First-principles data

When Ba3Ga2Si3 (Cmcm, orthorhombic) is calculated with r2SCAN, the volume per atom is 27.8 Å³/atom.